Calculated properties

HSE06 predicts that cubic Tl₃TaSe₄ (space group I-43m) has a calculated band gap of 2.91 eV.

r2SCAN predicts that triclinic Cu₆Ga₄S₉ (space group P1) (ISPIN = 1) has a ΔHf of -0.59 eV/atom.

r2SCAN ΔSCF with a full core hole gives H–Si–O–Si(NH)–H dimers at −1% strain a Si 2p binding energy shift of the left atom of 1.17 eV and a right-atom Si 2p BE shift of 1.37 eV.

PBE gives rhombohedral Li₃Ca₃Cu₂P₂ (space group R3m) an average volume per atom of 19.7 Å³/atom.